Crystal	Symmetry	Functional	Remark	RbI–LiI mixing energy (Fm-3m endmembers as reference) [meV per atom]
RbLi3I4	Pm-3m	DFT-PBEsol	doubtful: the cell and its end members may not have kept one structure	157.9